Compound; Space group; Method; max. atomic spin moment m_s [μ_B]
VSb3Se8; R-3m; HSE06+D3(BJ); 2.057